Simulation summary

WC run on tetragonal Ta2Pd (space group I4/mcm, No. 140) finished: reflectance at 589 nm = 59.80 %, real part of the complex refractive index at 589 nm = 3.165, 589 nm extinction coefficient = 3.761, real part of the complex refractive index at 193 nm = 1.747, 193 nm extinction coefficient = 2.186
PBEsol run on tetragonal TaWCo8Cu2 (space group P-4m2, No. 115), superlattice period 1 + 1 finished: reflectance at 589 nm = 60.97 %, real part of the complex refractive index at 589 nm = 3.498, real part of the complex refractive index at 193 nm = 1.116
r2SCAN run on tetragonal HfTaMn2 (space group P4/mmm, No. 123) finished: reflectance at 589 nm = 52.91 %, real part of the complex refractive index at 193 nm = 1.442
PBEsol run on tetragonal TaNb2WGa2 (space group P4mm, No. 99), superlattice period 1 + 1 finished: reflectance at 589 nm = 51.26 %, real part of the complex refractive index at 589 nm = 3.803, real part of the complex refractive index at 193 nm = 1.710, 193 nm extinction coefficient = 2.791
PBEsol run on tetragonal Hg2OTe (space group I-42d, No. 122) finished: reflectance at 589 nm = 39.63 %, real part of the complex refractive index at 589 nm = 2.871, 589 nm extinction coefficient = 2.009, real part of the complex refractive index at 193 nm = 1.542, 193 nm extinction coefficient = 1.797
r2SCAN run on TiTe (space group P-6m2) finished: reflectance at 589 nm = 45.02 %, real part of the complex refractive index at 589 nm = 3.444, 589 nm extinction coefficient = 2.304, real part of the complex refractive index at 193 nm = 1.704, 193 nm extinction coefficient = 1.927
TASK run on trigonal Hg3ZnSeSTe2 (space group P3m1, No. 156), superlattice period 1 + 1 finished: reflectance at 589 nm = 25.49 %, real part of the complex refractive index at 589 nm = 2.961, 589 nm extinction coefficient = 0.456, real part of the complex refractive index at 193 nm = 2.207, 193 nm extinction coefficient = 0.995
SCAN+rVV10 run on tetragonal Ir2Ni4Al2C (space group P4/mmm, No. 123) finished: reflectance at 589 nm = 57.56 %, real part of the complex refractive index at 589 nm = 2.692, 589 nm extinction coefficient = 3.427, real part of the complex refractive index at 193 nm = 2.087, 193 nm extinction coefficient = 1.659
r2SCAN run on tetragonal ZrPdPtSi2 (space group I-4m2, No. 119) finished: reflectance at 589 nm = 50.90 %, real part of the complex refractive index at 589 nm = 2.992, 589 nm extinction coefficient = 2.905, real part of the complex refractive index at 193 nm = 1.923, 193 nm extinction coefficient = 2.109
AM05 run on orthorhombic Nb3Si (space group Pmmn, No. 59) finished: reflectance at 589 nm = 60.46 %, real part of the complex refractive index at 589 nm = 3.561, 589 nm extinction coefficient = 3.902, real part of the complex refractive index at 193 nm = 1.499, 193 nm extinction coefficient = 2.634
r2SCAN run on cubic NbVCr4 (space group F-43m, No. 216), superlattice period 1 + 1 finished: reflectance at 589 nm = 66.86 %, real part of the complex refractive index at 193 nm = 0.933, 193 nm extinction coefficient = 2.736
r2SCAN run on C15 NbCr2 (space group Fd-3m) finished: reflectance at 589 nm = 64.61 %, real part of the complex refractive index at 589 nm = 4.957, real part of the complex refractive index at 193 nm = 0.960, 193 nm extinction coefficient = 2.800
r2SCAN run on orthorhombic NbNiPd (space group Pmmn, No. 59), superlattice period 2 + 2 finished: reflectance at 589 nm = 55.35 %, real part of the complex refractive index at 589 nm = 3.962, 589 nm extinction coefficient = 3.297, real part of the complex refractive index at 193 nm = 1.038, 193 nm extinction coefficient = 2.420
PBEsol run on HfZrRh2Pd2Ag2 (space group Pmmm), 2 + 2 superlattice finished: reflectance at 589 nm = 60.44 %, real part of the complex refractive index at 589 nm = 5.829, 589 nm extinction coefficient = 3.507, real part of the complex refractive index at 193 nm = 1.198, 193 nm extinction coefficient = 1.999
LDA run on tetragonal Ni2PdPtSi2 (space group P4mm, No. 99), superlattice period 1 + 1 finished: reflectance at 589 nm = 52.22 %, real part of the complex refractive index at 589 nm = 3.076, 589 nm extinction coefficient = 3.023, real part of the complex refractive index at 193 nm = 1.836, 193 nm extinction coefficient = 1.902
r2SCAN run on Ta2RhAuCo2Cd2 (space group P-4m2), 1 + 1 superlattice (remark: doubtful) finished: reflectance at 589 nm = 55.41 %, real part of the complex refractive index at 589 nm = 4.017, 589 nm extinction coefficient = 3.296, real part of the complex refractive index at 193 nm = 1.563, 193 nm extinction coefficient = 2.065
LDA run on tetragonal LaPt4 (space group I4/mmm, No. 139) finished: reflectance at 589 nm = 55.98 %, real part of the complex refractive index at 589 nm = 3.595, 589 nm extinction coefficient = 3.399, real part of the complex refractive index at 193 nm = 1.335, 193 nm extinction coefficient = 1.972
r2SCAN run on hexagonal Ir2SnGe (space group P-6m2, No. 187), superlattice period 1 + 1 finished: reflectance at 589 nm = 64.05 %, real part of the complex refractive index at 589 nm = 2.089, 589 nm extinction coefficient = 3.701, real part of the complex refractive index at 193 nm = 1.879, 193 nm extinction coefficient = 2.709
r2SCAN run on PtZn3 (space group I4/mmm) finished: reflectance at 589 nm = 52.09 %, real part of the complex refractive index at 589 nm = 2.975, 589 nm extinction coefficient = 3.007, real part of the complex refractive index at 193 nm = 1.356, 193 nm extinction coefficient = 2.058
PBEsol run on hexagonal NbMoRu2Co2 (space group P-6m2, No. 187), superlattice period 1 + 1 finished: reflectance at 589 nm = 67.65 %, real part of the complex refractive index at 193 nm = 0.919
LAK run on Au3Sn (space group Imm2) finished: reflectance at 589 nm = 74.65 %, real part of the complex refractive index at 589 nm = 2.042, 589 nm extinction coefficient = 4.792, real part of the complex refractive index at 193 nm = 1.258, 193 nm extinction coefficient = 1.722
mBEEF run on IrPb2 (space group Fm-3m) finished: reflectance at 589 nm = 66.56 %, real part of the complex refractive index at 589 nm = 2.994, 589 nm extinction coefficient = 4.456, real part of the complex refractive index at 193 nm = 1.358, 193 nm extinction coefficient = 2.167
PBEsol run on Th2CuAgAs2O2 (space group P-4m2) finished: reflectance at 589 nm = 47.14 %, real part of the complex refractive index at 589 nm = 4.566, 589 nm extinction coefficient = 1.890, real part of the complex refractive index at 193 nm = 2.209, 193 nm extinction coefficient = 1.855
B1WC run on tetragonal indium(III) nitride (space group P4_2/mnm, No. 136) finished: reflectance at 589 nm = 19.91 %, real part of the complex refractive index at 589 nm = 2.487, 589 nm extinction coefficient = 0.511, real part of the complex refractive index at 193 nm = 1.972, 193 nm extinction coefficient = 1.127; vs measured: InN (P63mc): refractive index = 2.9